First-principles data

With r2SCAN+rVV10, we obtain for P9Se91 glass (at.%) (remark: a learned potential made the glass) a clamped-ion relative permittivity of 7.92 and a relative permittivity εr (static) of 11.2.
Calculations on Ge17Te28Se55 glass (at.%) with r2SCAN+rVV10 (remark: a learned potential made the glass; this method failed its lab check; its conductivities tend to be low) yield an Allen-Feldman thermal conductivity at 100 K of 0.114 W m⁻¹ K⁻¹, an Allen-Feldman thermal conductivity at 150 K of 0.119 W m⁻¹ K⁻¹, an Allen-Feldman thermal conductivity at 200 K of 0.121 W m⁻¹ K⁻¹, an Allen-Feldman thermal conductivity at 250 K of 0.122 W m⁻¹ K⁻¹, an Allen-Feldman thermal conductivity at 400 K of 0.123 W m⁻¹ K⁻¹ and an Allen-Feldman thermal conductivity at 500 K of 0.124 W m⁻¹ K⁻¹.
Calculations on amorphous Al53B26Na12Si9 oxide with r2SCAN+rVV10 (remark: a learned potential made the glass) yield a clamped-ion relative permittivity of 2.46 and a relative permittivity εr (static) of 6.39.
With r2SCAN+rVV10, we obtain for amorphous Zr84Y16 oxide (remark: a learned potential made the glass) a material density of 5.50 g/cm³.
Calculations on non-crystalline Co56Zr17Fe12B15 (at.%) with r2SCAN (remark: a learned potential made the glass; this method failed its lab check) yield a phonon contribution to the thermal conductivity at room temperature of 0.75 W m⁻¹ K⁻¹.
With r2SCAN+rVV10, we obtain for (Bi2O3)0.318(La2O3)0.233(WO3)0.295(TeO2)0.155 glass (remark: a learned potential made the glass) a clamped-ion relative permittivity of 4.21 and a relative permittivity εr (static) of 19.5.
Calculations on Si23As11Te8Se58 glass (at.%) with r2SCAN with HSE06's shift (remark: a learned potential made the glass; this method failed a lab check: Tauc gap, between like materials) yield a calculated Tauc-plot optical bandgap of 2.015 eV.
With r2SCAN with HSE06's shift, we obtain for Sn13As32Se55 glass (at.%) (remark: a learned potential made the glass; this method failed a lab check: Tauc gap, between like materials) a calculated Tauc-plot optical bandgap of 1.171 eV.
Calculations on amorphous Si58Zn27La15 oxide with r2SCAN+rVV10 (remark: a learned potential made the glass) yield a mean Z*_La of 3.95 e, a mean Z*_O of -1.82 e, a mean Z*_Si of 3.23 e and a mean Z*_Zn of 2.08 e.
Calculations on (SiO2)0.571(La2O3)0.264(Al2O3)0.164 glass with r2SCAN+rVV10 (remark: a learned potential made the glass) yield a mean Z*_Al of 2.72 e, a mean Z*_La of 4.00 e, a mean Z*_O of -1.99 e and a mean Z*_Si of 3.19 e.
Calculations on C83Si17 glass (mass density 2.499 g cm⁻³) with r2SCAN+rVV10 (remark: a learned potential made the glass) yield a harmonic specific heat at 100 K of 0.152 kJ/(kg K), a harmonic specific heat at 150 K of 0.309 kJ/(kg K), a harmonic specific heat at 200 K of 0.470 kJ/(kg K), a harmonic specific heat at 250 K of 0.622 kJ/(kg K), a harmonic specific heat at room temperature of 0.759 kJ/(kg K) and a harmonic specific heat at 400 K of 0.983 kJ/(kg K).
With r2SCAN with HSE06's shift, we obtain for As39S61 glass (at.%) (remark: a learned potential made the glass; this method failed a lab check: Tauc gap, between like materials) a calculated Tauc-plot optical bandgap of 2.206 eV.